DFT results

RPBE on r²SCAN+rVV10 geometries predicts that a shorted MIM capacitor with a wurtzite AlN(0001) dielectric and Pt(111) electrodes (monodomain ferroelectric 10 cation layers thick, fcc Pt constrained to its in-plane lattice, abrupt interfaces) (remark: not checked against measurements; an electrode reconstructed) has an out-of-plane electric field in the film (negative if it opposes the polarization) of 0.1 MV/cm. TASK on r²SCAN+rVV10 geometries gives a short-circuited Mo(110)/Hf₀.₅Zr₀.₅O₂(001)/Mo(110) capacitor with a polar Pca2_1 film (8 cation layers thick, ordered alloy, bcc Mo strained to match the film, abrupt single-domain model, polarization referenced to cubic fluorite, top interface with all outermost cations replaced by Al and 1/2 O removed per outermost cation, polarization pointing toward that interface) (remark: not checked against measurements) an out-of-plane electric field in the film (negative if it opposes the polarization) of -4.0 MV/cm.